DFT results

| Compound | Space group | Case | Method | Remark | Result |
|---|---|---|---|---|---|
| Cs2Hg3Sn2S8 | P-1 | - | HISS+SOC | - | calculated energy gap 3.24 eV |
| ordered Mg0.2Zn0.8S0.8Te0.2 | R3m, #160 | (11-20)-oriented surface, 5.9 Å film | PBEsol | - | valence band maximum below the vacuum level 5.64 eV |
| InGa5P4As2 | C222, #21 | neutral phosphorus on the gallium site (site 2 of 3), 24-atom cell, from the pure elements | r2SCAN+D3(BJ) | - | formation energy E_f 2.96 eV |
| YNiAl4Ge2 | R-3m | (11-20) surface, 10.2 Å film | BEEF-vdW | - | work function φ 4.29 eV |
| BaSrRhGe | R3m, #160 | - | mBEEF | doubtful: it includes the strain energy of another functional's geometry | formation energy per atom -0.58 eV atom⁻¹ |
| Ti4VC2N3 | R3m, #160 | substitutional arsenic impurity at the nitrogen site (site 3 of 3), 1 in 12 | BLYP | - | density of states within about 0.4 eV of the Fermi energy 0.398 states/eV per atom |
| ordered In0.5Ga0.5Sb | P3m1, #156 | - | r²SCAN | - | bulk modulus B 46 GPa |
| Ag2MnCr2S6 | C2/m, #12 | (010)-oriented surface, 10.2 Å film | HSE06 | - | valence band maximum below the vacuum level 5.79 eV |
| HfNb2Si2 | P4/mbm, #127 | (101)-oriented surface, 10.8 Å film | r2SCAN+SOC | - | work function φ 3.68 eV |
| NbMo4WCN5 | Pm, #6 | - | r²SCAN | - | theoretical density 10.02 g cm⁻³; nearest-neighbor distance averaged over all atoms 2.172 Å; unit cell dimension a 5.004 Å; lattice constant b 2.891 Å; lattice parameter c 8.512 Å; ∠(a, c) of the conventional cell 90.12 ° |
| ordered Hg0.6Zn0.4S | Cm, #8 | neutral mercury on the zinc site (site 1 of 2), 30-atom cell | PBEsol | - | mean radial shift ⟨Δr⟩ of the defect's first neighbours (negative if inward) 0.175 Å; maximum host-atom displacement Δr_max 0.176 Å |
| ordered ScAl0.5In0.5Se3 | Cm, #8 | - | LDA | doubtful: it includes the strain energy of another functional's geometry | E_mix (ref. ScInSe3 and ScAlSe3, both Cmc21) 6.705 meV per atom |
| MgLa2MoO6 | C2/m, #12 | substitutional gold impurity at the magnesium site, 1 in 4 | r²SCAN | - | density of states within about 0.4 eV of the Fermi energy 0.199 states/eV per atom; spin polarisation near the Fermi level 99.82 %; total spin magnetic moment of the cell 7 Bohr magnetons; largest atomic spin magnetic moment 1.010 Bohr magnetons |
| cubic BaSi2 | - | substitutional cadmium impurity at the silicon site, 12.5% Cd | r²SCAN | - | unit cell dimension a 6.834 Å; average distance from the dopant site to its 3 nearest neighbors 2.639 Å; relative variation of the volume per atom 4.148 % |
| ordered Mg0.5Zn0.5Se | Pna21, #33 | (010)-oriented surface, 8.2 Å film | PBEsol | - | calculated energy gap 2.49 eV |
| Mn2FeGa | Fm-3m, #225 | neutral gallium vacancy defect, 32-atom cell | optB86b-vdW | - | density of states within about 0.4 eV of the Fermi energy 1.109 states/eV per atom; spin polarisation near the Fermi level 27.39 %; total spin magnetic moment of the cell 51.73 Bohr magnetons; largest atomic spin magnetic moment 2.479 Bohr magnetons |